* fcc Fe<sub>23</sub>B<sub>6</sub>: r2SCAN net spin moment 1.97 μB/atom
* K2MgSn in Cmcm: r2SCAN computed E<sub>gap</sub> 0.21 eV
* TiO(SeO3) in Pnma, element: O: r2SCAN, initial state alone average oxygen 1s XPS binding energy (initial-state estimate) 527.40 eV, maximum O 1s BE difference between sites (initial-state estimate) 0.52 eV
* TmLuO2(O2) in P21/m: r2SCAN calculated density 9.26 g cm⁻³, energy relative to competing phases 18 meV atom⁻¹
* orthorhombic BaBeO<sub>2</sub> in Cmcm, orthorhombic, (110) facet: r2SCAN surface energy σ 0.27 J/m^2
* Ir, spin-unpolarized: r2SCAN E<sub>form</sub> 0.00 eV atom⁻¹
* WSeS in Pnnm: vdW-DF3-opt2 calculated density 8.51 g cm⁻³, energy relative to competing phases -1 meV atom⁻¹
* CsTi24Ta6Ga9C18O6 in P-62m: r2SCAN calculated density 6.43 g cm⁻³, energy relative to competing phases 35 meV atom⁻¹, D(E<sub>F</sub>) 0.29 per eV per atom
* orthorhombic BaCu<sub>2</sub>O<sub>4</sub> in Imma, orthorhombic: r2SCAN+U Wulff-averaged surface energy 0.59 J/m^2, fractional area of the dominant set of symmetry-equivalent faces on the Wulff polyhedron 81 %, equilibrium crystal shape (ECS) flatness 1.01, sphericity of the Wulff shape 0.75, formation energy ΔE<sub>f</sub> for a 5 nm crystallite -1.289 eV atom⁻¹
* tetragonal BeZn<sub>2</sub>Si<sub>3</sub>As<sub>6</sub> in I-42d, tetragonal: r2SCAN B<sub>0</sub> 79 GPa
* CuGaHfS4 in P4122: r2SCAN computed E<sub>gap</sub> 0.68 eV
* trigonal BaLa<sub>2</sub>O<sub>4</sub> in P3m1, trigonal: r2SCAN+rVV10 mean atomic volume 17.6 Å³/atom